{"formula": "ligand-exchange intermediate for TaCl5(g) + Ga(CH3)3(g) → Ta(CH3)Cl4(g) + Ga(CH3)2Cl(g)", "case": "spin singlet, original and newly formed bonds coexisting", "xc": "PW6B95-D3(BJ)//ωB97X-D3(BJ)", "remark": "not checked against measurements", "enthalpy change from the free reactants at 298 K [kJ mol⁻¹]": -51.8}
{"formula": "reactant complex of the gas-phase ligand exchange Hf(N(CH3)2)3Cp + Al(CH3)3 → Hf(N(CH3)2)2(CH3)Cp + Al(N(CH3)2)(CH3)2", "case": "multiplicity = 1", "xc": "ωB97M-V//ωB97X-D3(BJ)", "remark": "not checked against measurements", "enthalpy change from the free reactants at 298 K [kJ mol⁻¹]": -101.4}
{"formula": "prereactive complex for MoO2Br2(g) + Si(NH2)(OSiH3)3(g) → MoO(OSi(OSiH3)3)(NH2)Br2(g)", "case": "singlet; second reactant: a molecular model of an amino group on oxide; surface modeled: silicon oxynitride", "xc": "r2SCAN-D4//ωB97X-D3(BJ)", "remark": "not checked against measurements", "enthalpy change from the free reactants at 298 K [kJ mol⁻¹]": -64.5}
{"formula": "reactant complex of the gas-phase addition Mo((CH3)3CN)2Cl2 + CH3OH → Mo((CH3)3CNH)((CH3)3CN)(CH3O)Cl2", "case": "multiplicity = 1", "xc": "ωB97M-V//ωB97X-D3(BJ)", "remark": "not checked against measurements", "enthalpy change from the free reactants at 298 K [kJ mol⁻¹]": -52.8}